- Cd2 Mg2 Se5 Te3 Zn4 (space group Pm): GW (G0W0@r²SCAN) calculated band gap 1.61 eV
- La1 Mg1 Si2 (110) (space group I41/amd), slab thickness = 6.0 Å: MACE-MPA-0 (machine-learned potential) surface energy 1.01 J/m2
- Al2 As4 Ba2 Sr1 (010) (space group C2/m), slab thickness = 4.2 Å: r2SCAN meta-GGA electron affinity 1.83 eV
- AlB2-type ZrB2 (space group P6/mmm), (10-11) surface, 10.8 Å film: optB88-vdW work function 4.35 eV [experiment: ZrB2 (P6/mmm): work function = 3.7 eV (probably effective work function, type uncertain, thermionic emission)]